Calculated properties

When the EI fragmentation RuCl2(CO) + e⁻ → [CO]⁺ + RuCl2 + 2e⁻ (gas phase) is calculated with CCSD(T)//ωB97X-D3(BJ) (remark: not checked against measurements), the thermodynamic threshold energy at 0 K is 15.19 eV.
When the electron-induced loss of a singly charged oxygen cation from gas-phase LaOCl leaving neutral LaCl and 2 free electrons is calculated with r2SCAN-D4//ωB97X-D3(BJ) (remark: not checked against measurements; a ground state's spin is unsure), the thermodynamic threshold energy at 0 K is 21.33 eV.
We ran r2SCAN-D4//ωB97X-D3(BJ) on the gas-phase ion-pair formation e⁻ + InCl3(OMe2) → InCl2(OMe2)⁺ + Cl⁻ + e⁻ (remark: not checked against measurements) and found that its thermodynamic threshold energy at 0 K is 7.36 eV.
When the formation of the TiHCl⁺/H⁻ ion pair in electron collisions with free TiH2Cl molecules is calculated with PBE0-D3(BJ)//ωB97X-D3(BJ) (remark: not checked against measurements), the thermodynamic threshold energy at 0 K is 9.61 eV.
When the gas-phase dissociative electron attachment e⁻ + Mo(vinyl)F5 → MoF5⁻ + C2H3 is calculated with r2SCAN-D4//ωB97X-D3(BJ) (remark: not checked against measurements), the thermodynamic threshold energy at 0 K is -1.30 eV.
When the gas-phase dissociative ionization e⁻ + ZnH(NEtMe) → ZnH⁺ + NEtMe + 2 e⁻ is calculated with ωB97M-V//ωB97X-D3(BJ) (remark: not checked against measurements), the thermodynamic threshold energy at 0 K is 10.80 eV.
When the gas-phase dissociative electron attachment e⁻ + InHMeCl → InHMe + Cl⁻ is calculated with CCSD(T)//ωB97X-D3(BJ) (remark: not checked against measurements), the thermodynamic threshold energy at 0 K is 0.74 eV.
We ran r2SCAN-D4//ωB97X-D3(BJ) on the EI fragmentation BH2(NCO) + e⁻ → [NCO]⁺ + BH2 + 2e⁻ (gas phase) (remark: not checked against measurements) and found that its thermodynamic threshold energy at 0 K is 17.46 eV.
We ran CCSD(T)//ωB97X-D3(BJ) on the gas-phase dissociative ionization e⁻ + GaMe2(PH3) → GaMe2 + PH3⁺ + 2 e⁻ (remark: not checked against measurements) and found that its thermodynamic threshold energy at 0 K is 10.10 eV.
When the gas-phase ion-pair formation e⁻ + CF2Cl2 → CF2Cl⁺ + Cl⁻ + e⁻ is calculated with r2SCAN-D4//ωB97X-D3(BJ) (remark: not checked against measurements), the thermodynamic threshold energy at 0 K is 8.31 eV.
When the gas-phase ion-pair formation e⁻ + W(tBu)F5 → W(tBu)F4⁺ + F⁻ + e⁻ is calculated with ωB97M-V//ωB97X-D3(BJ) (remark: not checked against measurements), the thermodynamic threshold energy at 0 K is 8.77 eV.
We ran PBE0-D3(BJ)//ωB97X-D3(BJ) on the EI fragmentation Si(OH)3 + e⁻ → [OH]⁺ + Si(OH)2 + 2e⁻ (gas phase) (remark: not checked against measurements) and found that its thermodynamic threshold energy at 0 K is 16.39 eV.
We ran PBE0-D3(BJ)//ωB97X-D3(BJ) on the gas-phase ion-pair formation e⁻ + AgCl(C2H4) → AgCl⁻ + C2H4⁺ + e⁻ (remark: not checked against measurements) and found that its thermodynamic threshold energy at 0 K is 9.83 eV.
When the gas-phase ion-pair formation e⁻ + GeCl(NMe2)2 → GeCl(NMe2)⁺ + NMe2⁻ + e⁻ is calculated with r2SCAN-D4//ωB97X-D3(BJ) (remark: not checked against measurements), the thermodynamic threshold energy at 0 K is 8.71 eV.
When the gas-phase ion-pair formation e⁻ + Mg(tBu)Cl → Mg(tBu)⁺ + Cl⁻ + e⁻ is calculated with PBE0-D3(BJ)//ωB97X-D3(BJ) (remark: not checked against measurements), the thermodynamic threshold energy at 0 K is 7.40 eV.
We ran B2GP-PLYP-D3(BJ)//ωB97X-D3(BJ) on the gas-phase dissociative electron attachment e⁻ + Sc(SiH3)3 → Sc(SiH3)2⁻ + SiH3 (remark: not checked against measurements; a ground state's spin is unsure) and found that its thermodynamic threshold energy at 0 K is 0.91 eV.
When the gas-phase electron-impact dissociative ionization e + TeOF4 → TeOF3⁺ + F + 2e is calculated with r2SCAN-D4//ωB97X-D3(BJ) (remark: not checked against measurements; a ground state's spin is unsure), the thermodynamic threshold energy at 0 K is 14.28 eV.
When the gas-phase ion-pair formation e⁻ + SnCl2(SMe2) → SnCl(SMe2)⁺ + Cl⁻ + e⁻ is calculated with B2GP-PLYP-D3(BJ)//ωB97X-D3(BJ) (remark: not checked against measurements), the thermodynamic threshold energy at 0 K is 6.64 eV.
When the gas-phase dissociative ionization e⁻ + GaCl2(NC4H8) → GaCl2 + NC4H8⁺ (rearranged) + 2 e⁻ (ligand: pyrrolidino) is calculated with PBE0-D3(BJ)//ωB97X-D3(BJ) (remark: not checked against measurements), the thermodynamic threshold energy at 0 K is 8.23 eV.
When the gas-phase dissociative ionization e⁻ + MoOCl4 → MoOCl3⁺ + Cl + 2 e⁻ is calculated with ωB97M-V//ωB97X-D3(BJ) (remark: not checked against measurements), the thermodynamic threshold energy at 0 K is 10.67 eV.
When the electron-induced loss of a singly charged chlorine cation from gas-phase TaCl4(OSiH3) leaving neutral TaCl3(OSiH3) and 2 free electrons is calculated with PBE0-D3(BJ)//ωB97X-D3(BJ) (remark: not checked against measurements), the thermodynamic threshold energy at 0 K is 16.84 eV.
When the electron-induced ion-pair dissociation of gaseous W(C2H4)(CO)5 into C2H4⁺ and W(CO)5⁻ is calculated with ωB97M-V//ωB97X-D3(BJ) (remark: not checked against measurements), the thermodynamic threshold energy at 0 K is 9.64 eV.
We ran CCSD(T)//ωB97X-D3(BJ) on the gas-phase dissociative electron attachment e⁻ + EtCHO → C2H5⁻ + HCO (parent molecule: propanal) (remark: not checked against measurements) and found that its thermodynamic threshold energy at 0 K is 3.75 eV.
We ran ωB97M-V//ωB97X-D3(BJ) on the gas-phase dissociative ionization e⁻ + Ru(dmbd)(CO)2 → Ru(dmbd)(CO) + CO⁺ + 2 e⁻ (dmbd: 2,3-dimethylbutadiene) (remark: not checked against measurements) and found that its thermodynamic threshold energy at 0 K is 15.97 eV.
We ran ωB97M-V//ωB97X-D3(BJ) on the gas-phase dissociative electron attachment e⁻ + Mo(O)H2 → Mo(O)H + H⁻ (remark: not checked against measurements) and found that its thermodynamic threshold energy at 0 K is 2.22 eV.
When the gas-phase dissociative ionization e⁻ + Pd(allyl)(NH2) → Pd(NH2) + allyl⁺ + 2 e⁻ is calculated with B2GP-PLYP-D3(BJ)//ωB97X-D3(BJ) (remark: not checked against measurements), the thermodynamic threshold energy at 0 K is 11.06 eV.
We ran CCSD(T)//ωB97X-D3(BJ) on the gas-phase reaction e + CrO → O⁺ + Cr + 2e (remark: not checked against measurements; some of this molecule's thresholds have a large triples correction) and found that its thermodynamic threshold energy at 0 K is 18.08 eV.
When the gas-phase electron-impact dissociative ionization e + TeH(NCO) → Te(NCO)⁺ + H + 2e is calculated with r2SCAN-D4//ωB97X-D3(BJ) (remark: not checked against measurements), the thermodynamic threshold energy at 0 K is 11.14 eV.
We ran r2SCAN-D4//ωB97X-D3(BJ) on the gas-phase ion-pair formation e⁻ + PMe2(NCO) → PMe2⁺ + NCO⁻ + e⁻ (remark: not checked against measurements) and found that its thermodynamic threshold energy at 0 K is 8.39 eV.
When the gas-phase dissociative electron attachment e⁻ + Ru(EtCp)Et(CO) → Ru(EtCp)(CO)⁻ + C2H5 is calculated with ωB97M-V//ωB97X-D3(BJ) (remark: not checked against measurements), the thermodynamic threshold energy at 0 K is 1.88 eV.
When the gas-phase ion-pair formation e⁻ + MoO2Cl(OMe) → MoO2Cl⁻ + OCH3⁺ (rearranged) + e⁻ is calculated with CCSD(T)//ωB97X-D3(BJ) (remark: not checked against measurements; some of this molecule's thresholds have a large triples correction; a ground state's spin is unsure), the thermodynamic threshold energy at 0 K is 8.98 eV.
We ran PBE0-D3(BJ)//ωB97X-D3(BJ) on the gas-phase dissociative ionization e⁻ + SiH2MeCl → SiHMeCl + H⁺ + 2 e⁻ (remark: not checked against measurements) and found that its thermodynamic threshold energy at 0 K is 17.36 eV.